Simulation summary

r²SCAN with spin-orbit coupling predicts that zinc-blende BePo has a spin-orbit split-off energy ΔSO (r2SCAN) of 2.873 eV, a VBM spin splitting (r2SCAN) of 0.000 meV, a r²SCAN spin-splitting energy ΔE at the CBM of 0.000 meV, a r2SCAN k-linear spin-splitting coefficient at the CBM of 0.02 eV Å and a Rashba character of the spin texture around the conduction band minimum in r²SCAN of 0.00 %.